When a neutral vacant sulfur site (Va_S) (site 2 of 2) in Pb4S3Se (R-3m, rhombohedral) (32-atom supercell) is calculated with r2SCAN meta-GGA, the mean outward shift of the defect site's first shell of neighbours is -0.068 Å and the largest shift of a host atom is 0.077 Å.

We ran r2SCAN+rVV10 on a neutral vacant cobalt site (Va_Co) in CoSeBr (Pmmn, orthorhombic) (24-atom supercell) and found that its mean outward shift of the defect site's first shell of neighbours is 0.048 Å and its largest shift of a host atom is 0.089 Å.

When a neutral magnesium antisite on the gallium site (Mg_Ga) (8-fold site) in MgRu4FeGa2 (P4/mmm, tetragonal) (32-atom supercell) is calculated with DFT (PBEsol) (remark: not the ground state), the mean outward shift of the defect site's first shell of neighbours is 0.038 Å and the largest shift of a host atom is 0.038 Å.

When a neutral vacant copper site (Va_Cu) in CaCu2Zn3 (P6/mmm, hexagonal) (36-atom supercell) is calculated with r2SCAN meta-GGA, the mean outward shift of the defect site's first shell of neighbours is -0.023 Å and the largest shift of a host atom is 0.100 Å.

When a neutral vacant tin site (Va_Sn) in Pb3SnS4 (P21/m, monoclinic) (32-atom supercell) is calculated with r2SCAN meta-GGA, the mean outward shift of the defect site's first shell of neighbours is 0.052 Å and the largest shift of a host atom is 0.518 Å.

We ran r2SCAN meta-GGA on a neutral N vacancy (next to 4 In and 2 Sc) in Sc2In3GaN6 (C2/m) (36-atom cell) and found that its mean outward shift of the defect site's first shell of neighbours is 0.008 Å and its largest shift of a host atom is 0.110 Å.

When a neutral cobalt antisite on the platinum site (Co_Pt) (next to 4 Co, 6 Ni and 2 Pt) in Co2Pt3Ni4 (C2/m, monoclinic) (36-atom supercell) is calculated with DFT (PBEsol), the mean outward shift of the defect site's first shell of neighbours is -0.052 Å and the largest shift of a host atom is 0.064 Å.

When a neutral phosphorus antisite on the indium site (P_In) (site 1 of 2) in In2Ga2Al3P7 (P1, triclinic) (28-atom supercell) is calculated with r2SCAN meta-GGA, the mean outward shift of the defect site's first shell of neighbours is -0.083 Å and the largest shift of a host atom is 0.302 Å.

We ran DFT (PBEsol) on a neutral iodine antisite on the hafnium site (I_Hf) in Cs2HfBrI5 (I4mm, tetragonal) (36-atom supercell) and found that its mean outward shift of the defect site's first shell of neighbours is 0.195 Å and its largest shift of a host atom is 0.435 Å.

When a neutral Mg-on-Hg antisite (next to 3 S and 1 Se) in MgHg3S3Se (R3m) (32-atom cell) is calculated with r2SCAN meta-GGA, the mean outward shift of the defect site's first shell of neighbours is -0.083 Å and the largest shift of a host atom is 0.088 Å.

When a neutral nickel antisite on the rhodium site (Ni_Rh) (site 1 of 3) in Nb2Rh3Ni3 (Pmmm, orthorhombic) (32-atom supercell) is calculated with r2SCAN meta-GGA, the mean outward shift of the defect site's first shell of neighbours is -0.032 Å and the largest shift of a host atom is 0.046 Å.

When a neutral Se vacancy in Cd3S2Se (P63mc) (36-atom cell) is calculated with r2SCAN meta-GGA, the mean outward shift of the defect site's first shell of neighbours is -0.501 Å and the largest shift of a host atom is 0.516 Å.